Calculated properties

compound	case	method	bond length F-Fe (at the defect, 72-site cell, one k-point) [Å]	net spin moment [μB]
GaN	complex formed by Fe substituting for Ga and F substituting for N, defect charge +2, Cs point symmetry	r2SCAN	2.117	5